Calculated properties

[PBE+D3(BJ)] 3R-indium monoselenide: unit-cell edge length a = 4.038 Å, unit-cell parameter c = 24.91 Å, theoretical density = 5.488 g/cm^3, mean nearest-neighbour (NN) spacing = 2.662 Å, average interlayer spacing = 8.305 Å [experiment: a = 4.005, c = 24.96 Å (rhombohedral, X-ray diffraction), density = 5.59 g/cm³ (rhombohedral)]
[DFT (PBE)] Si2C (C2221): average volume per atom = 12 Å3/atom
[DFT (PBE)] GeSi4 (#5) (remark: doubtful: it includes the strain energy of another functional's geometry): formation enthalpy = 0.0 eV atom⁻¹
[DFT (PBE)] HfTi2N3 (#139), (110) surface plane, 6.5-Å-thick slab: mean nearest-neighbour (NN) spacing = 2.082 Å, slab thickness between the outermost nuclei = 4.580 Å, shortest nearest-neighbor distance = 1.996 Å